Y6PtP2S3 (C2/m)
functional: r2SCAN
ρ × λ (worst axis): 41.0 ×10⁻¹⁶ Ω m²

La4MgGa2 (R-3m)
functional: r2SCAN
ρ × λ (worst axis): 23.3 ×10⁻¹⁶ Ω m²

CaIn2Bi3 (C2/c)
functional: r2SCAN+rVV10
ρ × λ (worst axis): 20.4 ×10⁻¹⁶ Ω m²

Y2ScAgN (P4/mmm)
functional: r2SCAN
ρ × λ (worst axis): 38.0 ×10⁻¹⁶ Ω m²

Co7Rh3 (C2/m)
functional: r2SCAN
ρ × λ (worst axis): 9.63 ×10⁻¹⁶ Ω m²
spin polarisation of the current: 28 %

BaCaLa2Ir (P4/mmm)
functional: r2SCAN
ρ × λ (worst axis): 30.6 ×10⁻¹⁶ Ω m²

Mg3Rh5P2 (P4/mbm)
functional: r2SCAN
ρ × λ (worst axis): 52.4 ×10⁻¹⁶ Ω m²

delta′-niobium mononitride (P63/mmc)
functional: r2SCAN
ρ × λ (worst axis): 28.7 ×10⁻¹⁶ Ω m²

Sr2MgIr3Sb4 (P-4m2)
functional: r2SCAN
ρ × λ (worst axis): 27.4 ×10⁻¹⁶ Ω m²

Sc2NiAu (P4/mmm)
functional: r2SCAN
ρ × λ (worst axis): 8.02 ×10⁻¹⁶ Ω m²

TiAu3Zn2 (P4/mmm)
functional: r2SCAN
ρ × λ (worst axis): 14.4 ×10⁻¹⁶ Ω m²

Sc8O2N (P-3m1)
functional: r2SCAN
ρ × λ (worst axis): 101 ×10⁻¹⁶ Ω m²